Within LAK on r²SCAN geometries, an H atom (neighbours Zn at 1.57 Å (which has 2 O), In at 2.08 Å (4 O); nearest O at 2.75 and 2.81 Å) at an O vacancy with one H 3.8 Å away (charge 0; as H on metal; the missing O was bonded to 1 In and 2 Zn; the metals nearest to the vacant site are Zn at 1.8 Å, In at 1.9 Å, Zn at 2.1 Å, Zn at 2.5 Å and Zn at 3.2 Å) in amorphous InGaZnO4 of low density (5.24 g/cm³) (remark: a learned potential made the glass; this form is never the stable one in HSE06) is found to have an integrated s spin density within the atom's PAW sphere of 0.001 electrons.